DFT results

| Crystal | Symmetry | Method | Formation enthalpy [eV/atom] | experiment |
|---|---|---|---|---|
| thiospinel ZnCr2S4 | - | DFT (r2SCAN) | -1.07 | - |
| Co3Ni4 | I4/mmm | DFT (r2SCAN) | 0.00 | - |
| Li7Ti12NbO30 | R3 | r²SCANh | -3.12 | - |
| inverse spinel Mg2SnO4 | Imma | r²SCAN+rVV10 | -2.57 | - |
| Ca2FeO4 | Cmce | r²SCAN+U | -2.53 | - |
| Ag3Sn2Ge3P6 | I-43m | DFT (r2SCAN) | -0.07 | - |
| chalcopyrite AgGaSe2 | I-42d | hybrid DFT (HSE06) | -0.58 | formation enthalpy = -239.4 kJ/mol (298 K, EMF) |
| Ag3VO4 | C2/c | hybrid DFT (HSE06) | -1.16 | - |
| Mg2Ga2Se2S3 | P-3m1 | r²SCAN+rVV10 | -1.18 | - |
| Pd5Ga2Ge | Pbam | DFT (r2SCAN) | -0.56 | - |
| La3Te2S | P-3m1 | r²SCAN+rVV10 | -2.03 | - |
| In2GeTe | I-42d | r²SCANh | -0.27 | - |
| BaTi2Nb2O6 | P4/mmm | r²SCANh | -2.89 | - |
| CoTa3S6 | P6322 | r²SCAN+rVV10 | -1.19 | - |
| VPtB | Cmcm | DFT (r2SCAN) | -0.67 | - |
| Er3Fe4Ge4 | Immm | DFT (r2SCAN) | -0.53 | - |